Calculated properties

Formula  Case  Method  Remark  Result
reaction Ru(cymene)(chd)* → Ru(cyclo[CH2CHCHCHCHCH])(cymene)* + H* on Ru(10-15) precovered with 0.6 cymene per nm²  1.69 nm² cell, chd: 1,3-cyclohexadiene, cymene: p-cymene  RPBE//rev-vdW-DF2  an adsorbate's ring lies on the surface, and has nearly left its metal; it may split as it lands; the barrier may be far too high, as the path may not begin at the reactant's lowest pose; the layer rearranges into a higher form than its reference, and a lower one may exist; the search may have missed a lower arrangement of the layer  barrier height from the adsorbed reactant to the transition state 0.75 eV
the reaction CCCHO* → CCCO* + H* on Rh(100)  -  rev-vdW-DF2  this method missed its lab check  barrier height from the adsorbed reactant to the transition state 0.97 eV
reaction Cu(dmap)2* → Cu(dmap)* + dmap* on Al-terminated θ-CuAl2(001) precovered with 2.7 C2H5 per nm²  1.83 nm² cell, dmap: 1-dimethylamino-2-propoxide  optB88-vdW//rev-vdW-DF2  the same calculation in rev-vdW-DF2 missed its lab check on clean surfaces' barriers; the surface itself rearranges; an adsorbed state may be short-lived; the saddle has no imaginary mode on a rigid slab  barrier height from the adsorbed reactant to the transition state 0.03 eV
*CH3CH2CCHCCHCH → *CH3CHCCHCCHCH + *H on the Co/Si-terminated CoSi2(110) facet  -  r²SCAN+rVV10//rev-vdW-DF2  the same calculation in rev-vdW-DF2 missed its lab check  barrier height from the adsorbed reactant to the transition state 0.40 eV
Cp loss from adsorbed molybdenocene dihydride, MoH2Cp2* → MoH2(Cp)* + (Cp)*, on H-precovered Mo(110) (4.6 H per nm²)  surface cell area 1.75 nm²  RPBE//rev-vdW-DF2  an adsorbate's ring lies on the surface, and has nearly left its metal  barrier height from the adsorbed reactant to the transition state 0.10 eV
TiCl4* dissociation to TiCl3* and Cl* on CH3-precovered (8.8 nm⁻²), Si-terminated C54-TiSi2(111)  surface cell area 1.36 nm²  r²SCAN+rVV10//rev-vdW-DF2  the same calculation in rev-vdW-DF2 missed its lab check on clean surfaces' barriers; the surface itself rearranges; an adsorbed state may be short-lived; may include a further rebuilding of the surface  barrier height from the adsorbed reactant to the transition state 1.45 eV
reaction Ir(MeCp)(cod)* → Ir(cyclo[C(CH2)CHCHCHCH])(cod)* + H* on Ir(111) precovered with 3.7 NH per nm²  1.61 nm² cell, cod: 1,5-cyclooctadiene  RPBE//rev-vdW-DF2  the layer has a lower arrangement that the search missed; the search may have missed a lower arrangement of the layer; the reactant is unbound in this method, so this means little  barrier height from the adsorbed reactant to the transition state 1.63 eV
SiH3CH3(ads) → SiH2CH3(ads) + H(ads) on Si-terminated tetragonal MoSi2(112), (CH3)3CN-precovered at 2.4 nm⁻²  surface cell area 1.65 nm²  r²SCAN+rVV10//rev-vdW-DF2  the same calculation in rev-vdW-DF2 missed its lab check on clean surfaces' barriers  barrier height from the adsorbed reactant to the transition state 1.17 eV; Ea of the reverse step, with the products adsorbed apart as the reference 1.98 eV; ETS relative to the gas-phase reactant 0.89 eV
reaction Al(CH3)2(Cp)* → Al(CH3)2* + (Cp)* on Al-terminated Ni2Al3(10-11)  -  rev-vdW-DF2  this method missed its lab check; an adsorbate's ring lies on the surface, and has nearly left its metal  barrier height from the adsorbed reactant to the transition state 0.08 eV
reaction Ni(CH2CHCH2)(Cp)* → Ni(cyclo[CCHCHCHCH])(CH2CHCH2)* + H* on Ni/Si-terminated NiSi(111) precovered with 7.8 Ni per nm²  surface cell area 1.16 nm²  r²SCAN+rVV10//rev-vdW-DF2  the same calculation in rev-vdW-DF2 missed its lab check on clean surfaces' barriers; an adsorbed state may be short-lived  barrier height from the adsorbed reactant to the transition state 0.75 eV
dissociation of Si3H8* into SiH3SiH2SiH2* and H* on the Si-terminated NiSi2(111) surface precovered with 15.6 Si atoms/nm²  surface cell area 1.15 nm²  RPBE//rev-vdW-DF2  the reactant is unbound in this method, so this means little  barrier height from the adsorbed reactant to the transition state 0.92 eV
reaction Ru(Me-amd)2(CO)2* → Ru(CH3NC(CH3)NCH2)(Me-amd)(CO)2* + H* on Al-terminated RuAl(100) precovered with 13.6 H per nm²  1.61 nm² cell, Me-amd: N,N'-dimethylacetamidinate  optB88-vdW//rev-vdW-DF2  the same calculation in rev-vdW-DF2 missed its lab check on clean surfaces' barriers  barrier height from the adsorbed reactant to the transition state 1.05 eV; ETS relative to the gas-phase reactant -2.75 eV
release of adsorbed cyclopentadienyl and SiI from cyclo[CH(SiI)CHCHCHCH]* on Si-terminated ZrSi2(021) (axis setting c < a < b)  -  r²SCAN+rVV10//rev-vdW-DF2  the same calculation in rev-vdW-DF2 missed its lab check  barrier height from the adsorbed reactant to the transition state 0.37 eV
decomposition of surface-bound POF3 to surface-bound PF3 and oxygen adatom on Pt(111)  -  RPBE//rev-vdW-DF2  the barrier may be too low, as DFT didn't follow the whole path; the reactant is unbound in this method, so this means little  barrier height from the adsorbed reactant to the transition state 1.17 eV
reaction Ni(CH2CHCH2)(Cp)* → Ni(cyclo[CCHCHCHCH])(CH2CHCH2)* + H* on Al-terminated NiAl(100)  -  rev-vdW-DF2  this method missed its lab check  barrier height from the adsorbed reactant to the transition state 1.26 eV; ETS relative to the gas-phase reactant -2.43 eV
dissociation of adsorbed AlHCl into AlCl* and H* on Al-terminated ZrAl3(110) (D0₂₃ structure)  -  r²SCAN+rVV10//rev-vdW-DF2  the same calculation in rev-vdW-DF2 missed its lab check  barrier height from the adsorbed reactant to the transition state 0.31 eV
the reaction TaBr5* → TaBr4* + Br* on Si-terminated TaSi2(10-12) precovered with 3.9 N(CH3)2 per nm²  1.53 nm² cell  r²SCAN+rVV10//rev-vdW-DF2  the same calculation in rev-vdW-DF2 missed its lab check on clean surfaces' barriers; it may split as it lands; the surface itself rearranges  barrier height from the adsorbed reactant to the transition state 0.40 eV
the reaction Mo(NH3)I2* → Mo(NH2)(HI)I* on Mo/N-terminated β-Mo2N(001)  -  optB88-vdW//rev-vdW-DF2  the same calculation in rev-vdW-DF2 missed its lab check; the barrier may be far too high, as the path may not begin at the reactant's lowest pose; only an estimate, as no saddle converged  barrier height from the adsorbed reactant to the transition state 2.48 eV
reaction SiH3N(CH3)2* → N(CH3)2* + SiH3* on Si-terminated PtSi(011) (axes b < a < c) precovered with 3.8 CH2CHCH2 per nm²  surface cell area 1.58 nm²  RPBE//rev-vdW-DF2  the reactant is unbound in this method, so this means little  barrier height from the adsorbed reactant to the transition state 1.31 eV
the reaction cyclo[CH(CH3)CH2CH2CH2CH2]* → cyclo[C(CH3)CH2CH2CH2CH2]* + H* on Hf/N-terminated HfN(100)  -  optB88-vdW//rev-vdW-DF2  the same calculation in rev-vdW-DF2 missed its lab check  barrier height from the adsorbed reactant to the transition state 1.57 eV; ETS relative to the gas-phase reactant 0.86 eV
dissociation of adsorbed SiCl3OH into adsorbed SiCl3 and OH on the Si-terminated (112) surface of tetragonal WSi2 carrying 12.9 O atoms per nm²  surface cell area 1.24 nm²  r²SCAN+rVV10//rev-vdW-DF2  the same calculation in rev-vdW-DF2 missed its lab check on clean surfaces' barriers; the surface itself rearranges; it may split as it lands; may include a further rebuilding of the surface; only an estimate, as no saddle converged  barrier height from the adsorbed reactant to the transition state 1.90 eV
Si2Cl6(ads) → SiCl2SiCl3(ads) + Cl(ads) on Si-terminated IrSi(011), axes b < a < c, at an Si precoverage of 7.6 nm⁻²  surface cell area 1.57 nm²  RPBE//rev-vdW-DF2  the reactant is unbound in this method, so this means little  barrier height from the adsorbed reactant to the transition state 0.63 eV